Computed values

| formula | system | method | remark | result |
|---|---|---|---|---|
| amorphous 1:4:1 indium-gallium-zinc oxide | In atom (bonded to 5 O; 3.33 Å from the defect) at interstitial H (charge -1; as H on metal; nearest metals Ga at 1.6 Å, Zn at 2.5 Å, Ga at 2.7 Å, In at 2.9 Å and In at 3.3 Å) | r2SCAN | such values missed their lab check, which had only other elements; a learned potential made the glass; usually not the lowest form at this charge | quadrupole coupling C_Q of ¹¹⁵In 210 MHz; field-gradient asymmetry η 0.29 |
| amorphous 1:3:2 indium-gallium-zinc oxide | In atom (bonded to 6 O at 2.11 to 2.41 Å), pristine, quenched model 5 | LAK on r²SCAN geometries | such values missed their lab check, which had only other elements; a learned potential made the glass | quadrupole coupling C_Q of ¹¹⁵In 212 MHz |
| amorphous InGaZnO4 (cooled at 270 K/ps) | In atom (bonded to 5 O; 3.94 Å from the defect) at interstitial H (charge +1; as a hydroxyl; nearest metals Ga at 2.4 Å, Ga at 2.6 Å, In at 2.7 Å, In at 2.8 Å and Ga at 2.9 Å) | LAK on r²SCAN geometries | such values missed their lab check, which had only other elements; a learned potential made the glass | quadrupole coupling C_Q of ¹¹⁵In 359 MHz |
| amorphous In-Ga-Zn oxide (In:Ga:Zn = 10:1:1) | In atom (bonded to 5 O at 2.07 to 2.29 Å), defect-free, quenched sample 4 | r²SCAN with semicore states | such values missed their lab check, which had only other elements; a learned potential made the glass | quadrupole coupling C_Q of ¹¹⁵In -285 MHz |
| amorphous 1:1:4 indium-gallium-zinc oxide | In atom (with a share of the trapped electrons; neighbours O at 2.10, 2.11, 2.13 and 2.25 Å; nearest metal Zn at 2.63 Å; 2.04 Å from the defect) at an O vacancy holding one H (charge -1; as H on metal; the missing O was bonded to 1 In and 3 Zn; nearest metals Zn at 1.6 Å, Zn at 1.8 Å, In at 2.0 Å, Zn at 2.1 Å and Zn at 3.5 Å) | HSE06 on r²SCAN geometries | such values missed their lab check, which had only other elements; a learned potential made the glass; it may ionize in a larger cell; metals trap two of the electrons, and in HSE06 such forms are almost never as stable as charge +1 | quadrupole coupling C_Q of ¹¹⁵In -138 MHz; field-gradient asymmetry η 0.78 |
| amorphous 4:2:3 indium-gallium-zinc oxide | In atom (bonded to 6 O; 3.67 Å from the defect) at interstitial H (charge -1; as H on metal; nearest metals Zn at 1.6 Å, In at 2.1 Å, In at 2.9 Å, In at 3.0 Å and In at 3.1 Å) | LAK on r²SCAN geometries | such values missed their lab check, which had only other elements; a learned potential made the glass; usually not the lowest form at this charge | quadrupole coupling C_Q of ¹¹⁵In -174 MHz |
| amorphous ternary oxide containing indium and gallium in a mole ratio of 3 to 1 | In atom (neighbours O at 2.17, 2.17, 2.23, 2.24, 2.27 and 2.62 Å; H at 2.00 Å; nearest metal In at 3.29 Å; 2.0 Å from the defect) at an O vacancy holding one H (charge +1; as H on metal; the missing O was bonded to 3 In; nearest metals In at 2.0 Å, In at 2.1 Å, In at 2.2 Å, In at 3.7 Å and In at 3.7 Å) | r2SCAN | such values missed their lab check, which had only other elements; a learned potential made the glass | quadrupole coupling C_Q of ¹¹⁵In 120 MHz; field-gradient asymmetry η 0.79 |
| amorphous 2:2:1 indium-gallium-zinc oxide | In atom (bonded to 6 O; to 5 O without the defect; 2.57 Å from the defect) at interstitial H (charge -1; as a hydroxyl; nearest metals Ga at 2.4 Å, In at 2.6 Å, In at 2.7 Å, In at 3.2 Å and In at 3.2 Å) | r2SCAN | such values missed their lab check, which had only other elements; a learned potential made the glass; metals trap two of the electrons, and in HSE06 such forms are almost never as stable as charge +1; includes a lasting rearrangement of the glass | quadrupole coupling C_Q of ¹¹⁵In 247 MHz; field-gradient asymmetry η 0.37 |
| amorphous 3:1:1 indium-gallium-zinc oxide | In atom (bonded to 5 O; 2.54 Å from the defect) at interstitial H (charge -1; as a hydroxyl; nearest metals In at 2.4 Å, In at 2.5 Å, In at 2.9 Å, Ga at 2.9 Å and Ga at 3.3 Å) | HSE06 on r²SCAN geometries | such values missed their lab check, which had only other elements; a learned potential made the glass; metals trap two of the electrons, and in HSE06 such forms are almost never as stable as charge +1 | quadrupole coupling C_Q of ¹¹⁵In 423 MHz |
| non-crystalline In₂O₃ | In atom (bonded to 6 O; 3.89 Å from the defect) at an O vacancy (charge 0; the missing O was bonded to 3 In; nearest metals In at 1.7 Å, In at 2.0 Å, In at 2.6 Å, In at 3.8 Å and In at 3.8 Å) | HSE06 on r²SCAN geometries | such values missed their lab check, which had only other elements; a learned potential made the glass; it may ionize in a larger cell | quadrupole coupling C_Q of ¹¹⁵In -162 MHz |
| amorphous 2:1:1 indium-gallium-zinc oxide | In atom (bonded to 6 O at 2.05 to 2.55 Å), pristine, quenched model 4 | HSE06 on r²SCAN geometries | such values missed their lab check, which had only other elements; a learned potential made the glass; the sign means little, as η is near 1 | quadrupole coupling C_Q of ¹¹⁵In 234 MHz |
| amorphous ternary oxide containing indium and zinc in a mole ratio of 1 to 2 | In atom (neighbours O at 2.03, 2.08, 2.13 and 2.14 Å; nearest metal Zn at 2.94 Å; 2.15 Å from the defect) at an O vacancy (charge +2; the missing O was bonded to 4 In; nearest metals In at 2.1 Å, In at 2.2 Å, In at 2.4 Å, In at 2.8 Å and Zn at 3.0 Å) | HSE06 on r²SCAN geometries | such values missed their lab check, which had only other elements; a learned potential made the glass; includes a lasting rearrangement of the glass; the sign means little, as η is near 1 | quadrupole coupling C_Q of ¹¹⁵In -206 MHz; field-gradient asymmetry η 0.86 |
| amorphous In-Zn oxide (In:Zn = 1:1) | In atom (bonded to 5 O; to 6 O without the defect; 2.31 Å from the defect) at an O vacancy (charge 0; the missing O was bonded to 1 In and 3 Zn; nearest metals Zn at 1.4 Å, Zn at 1.8 Å, Zn at 1.9 Å, In at 2.3 Å and Zn at 3.0 Å) | r2SCAN | such values missed their lab check, which had only other elements; a learned potential made the glass; the sign means little, as η is near 1 | quadrupole coupling C_Q of ¹¹⁵In 165 MHz; field-gradient asymmetry η 0.94 |
| amorphous In-Ga oxide (In:Ga = 1:2) | In atom (bonded to 4 O and 1 H; to 6 O without the defect; 2.00 Å from the defect) at an O vacancy holding two H (charge 0; as two H on metals; the missing O was bonded to 1 In and 2 Ga; nearest metals Ga at 1.9 Å, In at 2.4 Å, In at 3.1 Å, Ga at 3.3 Å and Ga at 3.4 Å) | LAK on r²SCAN geometries | such values missed their lab check, which had only other elements; a learned potential made the glass; includes a lasting rearrangement of the glass | quadrupole coupling C_Q of ¹¹⁵In -313 MHz |
| amorphous In-Ga oxide (In:Ga = 2:1) | In atom (bonded to 6 O at 2.12 to 2.28 Å) (the lower in coupling of 2 such), defect-free, quenched sample 1 | r2SCAN | such values missed their lab check, which had only other elements; a learned potential made the glass; the sign means little, as η is near 1 | quadrupole coupling C_Q of ¹¹⁵In -62 MHz; field-gradient asymmetry η 0.90 |
| amorphous 3:1:2 indium-gallium-zinc oxide | In atom (bonded to 5 O at 2.01 to 2.15 Å), pristine, quenched model 1 | HSE06 on r²SCAN geometries | such values missed their lab check, which had only other elements; a learned potential made the glass | quadrupole coupling C_Q of ¹¹⁵In 140 MHz |
| amorphous ternary oxide containing indium and zinc in a mole ratio of 5 to 1 | In atom (bonded to 6 O at 2.07 to 2.33 Å), pristine, quenched model 1 | r2SCAN | such values missed their lab check, which had only other elements; a learned potential made the glass | quadrupole coupling C_Q of ¹¹⁵In 336 MHz; field-gradient asymmetry η 0.47 |
| amorphous 1:3:6 indium-gallium-zinc oxide | In atom (bonded to 6 O at 2.07 to 2.30 Å), pristine, quenched model 2 | r2SCAN | such values missed their lab check, which had only other elements; a learned potential made the glass | quadrupole coupling C_Q of ¹¹⁵In 256 MHz; field-gradient asymmetry η 0.51 |
| amorphous 5:1:6 indium-gallium-zinc oxide | In atom (bonded to 5 O; 3.97 Å from the defect) at an O vacancy holding one H (charge +1; as H on metal; the missing O was bonded to 3 In; nearest metals In at 2.1 Å, In at 2.3 Å, In at 2.6 Å, In at 2.9 Å and In at 3.3 Å) | r2SCAN | such values missed their lab check, which had only other elements; a learned potential made the glass | quadrupole coupling C_Q of ¹¹⁵In 157 MHz; field-gradient asymmetry η 0.40 |
| amorphous 3:2:1 indium-gallium-zinc oxide | In atom (bonded to 5 O; to 6 O without the defect; 3.69 Å from the defect) at interstitial H (charge -1; as a hydroxyl; nearest metals Zn at 2.6 Å, Ga at 2.6 Å, In at 2.8 Å, Ga at 2.9 Å and Zn at 3.3 Å) | LAK on r²SCAN geometries | such values missed their lab check, which had only other elements; a learned potential made the glass; metals trap two of the electrons, and in HSE06 such forms are almost never as stable as charge +1; includes a lasting rearrangement of the glass | quadrupole coupling C_Q of ¹¹⁵In 338 MHz |
| amorphous ternary oxide containing indium and gallium in a mole ratio of 1 to 1 | In atom (bonded to 5 O; 2.57 Å from the defect) at an O vacancy (charge 0; the missing O was bonded to 3 In; nearest metals In at 1.7 Å, In at 1.9 Å, In at 2.6 Å, Ga at 3.4 Å and Ga at 3.5 Å) | LAK on r²SCAN geometries | such values missed their lab check, which had only other elements; a learned potential made the glass | quadrupole coupling C_Q of ¹¹⁵In 242 MHz |
| amorphous In-Ga-Zn oxide (In:Ga:Zn = 2:3:1) | In atom (bonded to 5 O at 2.11 to 2.21 Å) (the higher in coupling of 2 such), defect-free, quenched sample 2 | LAK on r²SCAN geometries | such values missed their lab check, which had only other elements; a learned potential made the glass | quadrupole coupling C_Q of ¹¹⁵In -104 MHz |
| amorphous ternary oxide containing indium and zinc in a mole ratio of 1 to 3 | In atom (with a share of the trapped electrons; neighbours O at 2.05, 2.12, 2.14 and 2.41 Å; nearest metal Zn at 2.90 Å; 1.98 Å from the defect) at an O vacancy (charge 0; the missing O was bonded to 1 In and 3 Zn; nearest metals Zn at 1.7 Å, Zn at 1.8 Å, In at 2.0 Å, Zn at 2.4 Å and In at 3.3 Å) | HSE06 on r²SCAN geometries | such values missed their lab check, which had only other elements; a learned potential made the glass | quadrupole coupling C_Q of ¹¹⁵In 134 MHz; field-gradient asymmetry η 0.29 |
| amorphous 2:1:2 indium-gallium-zinc oxide | In atom (bonded to 5 O at 2.10 to 2.28 Å), pristine, quenched model 2 | HSE06 on r²SCAN geometries | such values missed their lab check, which had only other elements; a learned potential made the glass | quadrupole coupling C_Q of ¹¹⁵In -188 MHz |
| amorphous 1:1:2 indium-gallium-zinc oxide | In atom (bonded to 6 O at 2.09 to 2.27 Å), pristine, quenched model 1 | LAK on r²SCAN geometries | such values missed their lab check, which had only other elements; a learned potential made the glass | quadrupole coupling C_Q of ¹¹⁵In 209 MHz |